{"formula": "(210)-oriented tetragonal Ac2InTe surface", "sg": "P4/mmm, #123", "xc": "DFT (r2SCAN)", "work function [eV]": 3.08}
{"formula": "(520)-oriented cubic Ti surface", "sg": "P4132, #213", "xc": "DFT (r2SCAN)", "work function [eV]": 3.64, "experimental value": "Ti (hcp, P63/mmc): work function 4.33 eV"}
{"formula": "(130)-oriented orthorhombic LiMg2Ag2 surface", "sg": "Cmcm, #63", "xc": "DFT (r2SCAN)", "work function [eV]": 3.28}
{"formula": "(011)-oriented orthorhombic ScTi2N2 surface", "sg": "Immm, #71", "xc": "r²SCAN+rVV10", "work function [eV]": 3.80}
{"formula": "(14-50)-oriented rhombohedral Ca4Mg3 surface", "sg": "R-3, #148", "xc": "DFT (r2SCAN)", "work function [eV]": 3.17}
{"formula": "TaTe5", "sg": "Cmcm", "case": "(041) surface", "xc": "r²SCAN+D4", "work function [eV]": 4.36}
{"formula": "(310)-oriented tetragonal LaMg8Al4 surface", "sg": "I4/mmm, #139", "xc": "DFT (r2SCAN)", "work function [eV]": 3.78}
{"formula": "(10-10)-oriented hexagonal Sc4AlN3 surface", "sg": "P63/mmc, #194", "xc": "DFT (r2SCAN)", "work function [eV]": 2.99}